Calculated properties

compound	symmetry	system	functional	remark	result
La1 Mg1 N1 O1	Pmc21	-	HSE	-	theoretical band gap 2.02 eV
Pd1 Sn1	-	(110) film, approximately 10 Å thick	BEEF-vdW	doubtful	near-Fermi-level density of states (DOS, window half-width ≈ 0.2 eV) 0.360 states/eV per atom
Bi1 Pd1 Se1	P213	neutral H at an interstitial site (H_{i}), calculated in a cell of 24 atoms	r²SCAN	-	near-Fermi-level density of states (DOS, window half-width ≈ 0.4 eV) 0.371 states/eV per atom
Ag5 Sc4 Zr1	P4/mmm	(110)-oriented surface, 9.5 Å thick film	HSE	doubtful: it includes the strain energy of another functional's geometry	surface energy 1.25 J m-2
Bi1 In2 Ni2	P3m1	(11-20)-oriented surface, 4.4 Å thick film	HSE	-	theoretical band gap 0.00 eV
Gd1 Ge2 Mn1 O7	Cmme	-	EV93	-	largest on-site spin moment 6.765 μB
Mo2 Nb1 W3	P4/mmm	(101)-oriented surface, 12.0 Å thick film	r²SCAN	-	mean distance to the closest neighbouring atom 2.668 angstrom; distance between the top and bottom atomic planes of the slab 10.70 angstrom; separation of the closest pair of atoms 2.579 angstrom
Cd4 O1 Se3	Pmn21	-	HSE	-	mean atomic volume 25.3 Å³ per atom
Ca1 Pd2 Sn1	Pna21	(100)-oriented surface, 7.5 Å thick film	HSE	-	theoretical band gap 0.00 eV
Sr3Sn4Sb	I4/mcm	Ba substituting for Sr (11-fold site), 1 in 12	WC	-	near-Fermi-level density of states (DOS, window half-width ≈ 0.4 eV) 0.484 states/eV per atom
Al6 Ge2 Pd1	P31m	neutral Ge-site vacancy (V_{Ge}), 27-atom supercell, referenced to the pure elements	MACE-MPA-0 (machine-learned potential)	-	defect formation energy 0.69 eV
Fe1 In1 Zr2	P4/mmm	(110)-oriented surface, 6.7 Å thick film	LDA	doubtful	electron work function 3.87 eV